Compound  Symmetry  Theory  Remark  Result
Cu3Be2B3Te8  P2221  r2SCAN+rVV10  -  ΔHf -0.02 eV atom⁻¹
ZrHf2YN4  R-3m  r2SCAN meta-GGA  -  density ρ 9.98 g/cm3; formation energy with respect to competing phases 30 meV/atom; E_coh per atom 7.16 eV atom⁻¹; N(EF) 0.28 per eV per atom
Cs20ReAs3S16F8  Amm2  r2SCAN meta-GGA  the magnetic order is undecided  maximum atomic magnetic moment μ_max 0.90 μB; saturation magnetization 0.01 T; energetic preference for ferromagnetism over the lowest-lying alternative ordering 0.0 meV per magnetic atom
BiNb2S4  R-3m  optB88-vdW  -  ΔHf -1.03 eV atom⁻¹
AlSc3Mn2O8  P4_332  r2SCAN+U  -  density ρ 4.06 g/cm3; formation energy with respect to competing phases 16 meV/atom
Al18Zn7Mo9MgGe  P1  r2SCAN meta-GGA  -  cell volume per atom 15.2 Å3/atom
Pt9Co2  C2/m  r2SCAN meta-GGA  -  shear elastic modulus 91 GPa; Young's modulus E 242 GPa
ZrInCuS3  Cmcm  HSE06 hybrid DFT  -  computed energy gap 1.14 eV